hybrid DFT (HSE06) run on Lu2S2Te (Immm, #71), (010) facet, 10.4 Å thin film finished: computed energy band gap = 2.85 eV
r²SCAN+D3(BJ) run on intermetallic Mg8Bi (I4/mmm, #139), (100) facet, 9.7 Å thin film finished: specific surface energy = 0.89 J m⁻²
DFT-PBEsol run on titanium tantalum niobium nitride TiTaNb2N4 (P4mm, #99), neutral N vacancy (next to 1 Nb, 1 Ta and 4 Ti), supercell of 32 atoms finished: DOS within ~0.4 eV of EF = 0.453 states/eV per atom
hybrid DFT (HSE06) run on intermetallic Mg2LaPt (Cmcm, #63), In atom occupying a Mg lattice site, 1 out of 12 finished: DOS within ~0.4 eV of EF = 0.431 states/eV per atom